First-principles data

With r2SCAN+rVV10 on r2SCAN geometries, we obtain for an extra Mg atom in amorphous Si3N4 (charge 0, mean over cells) (remark: not checked against measurements; a learned potential made the glass; the guest binds to a flaw of the glass in some cells) a barrier to migrate 10 Å from its lowest site of 3.78 eV.

In experiments on Os (P63/mmc), the electron–phonon coupling constant is 0.39 (by McMillan's formula). Calculations on Os [P63/mmc] with r2SCAN with spin–orbit coupling (remark: not checked against measurements) yield an electron-phonon coupling constant λ of 0.433, a transport electron-phonon coupling constant λ_tr (along a) of 0.510, a transport electron-phonon coupling constant λ_tr (along c) of 0.472 and a logarithmic average phonon energy ω_log of 19.8 meV.